Simulation summary

compound; space group; system; theory; average volume per atom [Å3/atom]
Cu4Ni2PtRh; #42; -; DFT-HSE06; 12.7
chalcopyrite-type zinc tin phosphide; -; (100) biaxial strain, ε = +2.4%; PET-OMat-S+D3(BJ) (machine-learned potential); 22.8